{"formula": "pristine Ge(100) in the p(2×2) asymmetric-dimer structure", "case": "recoil ejection of Ge from the surface, one trajectory, outermost Ge atom holding 3 Ge-Ge bonds to the surface given 11.08 eV at 50° from the outward surface normal, random unshadowed azimuth, cell area 1.28 nm², T = 0 K", "xc": "r²SCAN molecular dynamics", "largest force drawing Ge back toward the surface [eV/Å]": 2.40, "vertical rise Δz of Ge at maximum force [angstrom]": 0.84, "polar ejection angle θ as the Ge clears the surface [°]": 76, "surface-parallel component of the Ge kinetic energy at escape [eV]": 5.33, "slab KE as Ge clears the surface [eV]": 0.23, "Δr_max of the slab atoms as the ejected Ge comes clear [angstrom]": 0.74}